Computed values

1. Y2BiO2 (space group I4/mmm), +1.5% uniaxial strain along [100]: DFT (r2SCAN) c-axis lattice parameter 13.47 Å, mean nearest-neighbour distance 2.485 Å, largest Y–ligand distance in the first coordination shell 2.239 Å; vs expt.: unstrained Y2BiO2 (ThCr2Si2 type, I4/mmm): a = 3.872, c = 13.233 Å (polycrystal, nominal O content x = 1.2, reductive, powder XRD Rietveld)
2. InAlO3 (space group R3m), -3.6% biaxial strain parallel to (11-20): DFT (r2SCAN) c-axis lattice parameter 17.30 Å, calculated density 5.990 g/cm3, mean nearest-neighbour distance 1.889 Å, distance from oxygen to the closest atom in its first coordination shell 1.826 Å, largest O–ligand distance in the first coordination shell 1.890 Å, out-of-plane strain normal to (11-20) 3.960 %